Ba3PdGa5 (P-62m), wavelength: 633, thickness: 10 by PBEsol -> C* (CIE L*C*h) 13, solar absorptivity of a planar surface 44 %, daylight transmittance at a film thickness of 10 nm 48 %, width of the photon-energy interval showing hyperbolic behaviour 0.00 eV, difference in reflectivity between polarization directions at a wavelength of 633 nm 31 points, mean absorption cross section per unit volume of a small sphere in water at wavelengths from 400 to 700 nm 22.9 μm² per μm³
LiHg2InTe4 (I-42m) by HSE06 -> computed Eg^dir 1.21 eV
Li₃CuBr₃Cl (P3m1, trigonal) by r2SCAN+rVV10 -> ΔEf -1.45 eV atom⁻¹
thallium cobalt fluoride (Tl₃CoF₆) (R-3m, rhombohedral) by r2SCAN+U -> ρ_calc 6.92 g/cm³, formation energy ΔEcp relative to the most competing phases 48 meV atom⁻¹